DFT results

We ran PET-MAD-S 1.6 (machine-learned potential) on orthorhombic AgCuO₄ (Amm2, No. 38) (at 7.5 GPa) and found that its cell volume per atom is 10 Å^3/atom. We ran PBEsol on tetragonal Ba₂FeNbO₆ (BFN) (P4/mmm, No. 123) (spins ferromagnetic) and found that its magnetic moment is 0.4 μB per atom. We ran PBE+D3(BJ) on hexagonal CdS (cadmium(II) sulfide) (P6̄m2, No. 187) and found that its formation energy per atom is -0.4 eV atom⁻¹. In the lab, CdS (P63mc) shows a formation enthalpy of -162 kJ/mol, or -0.8395 eV/atom (298 K). When trigonal Rb₃As₅O₉ (P31m, No. 157) is calculated with HSE06, the calculated band gap is 4.2 eV.